DFT results

Formula	Theory	Remark	Rate per path of hopping in the second easiest direction (25 °C) [s⁻¹]	Rate per path of hopping in the second easiest direction (100 °C) [s⁻¹]	Rate per path of hopping in the second easiest direction (250 °C) [s⁻¹]	Rate per path of hopping in the second easiest direction (400 °C) [s⁻¹]
isolated Ni adatom on clean β-Mo2N(001)	transition-state theory on RPBE with rev-vdW-DF2's prefactor	the same calculation in r2SCAN+rVV10 missed its lab check on barriers	0.0010	1.2	3500	300000
one adsorbed Na atom on the bare (10-10) surface of AlN	transition-state theory on rev-vdW-DF2 with r2SCAN+rVV10's prefactor	the same calculation in r2SCAN+rVV10 missed its lab check on barriers	81	15000	6e+06	1.7e+08
a single Ag adatom on Cu(110)	transition-state theory on RPBE with r2SCAN+rVV10's prefactor	the same calculation in r2SCAN+rVV10 missed its lab check on barriers	0.49	180	150000	6.1e+06
one adsorbed O atom on the bare (110) surface of InAs	transition-state theory on r2SCAN+rVV10	this method missed its lab check on barriers; the saddle lies beneath the surface	5.6e-17	4e-11	0.00019	0.98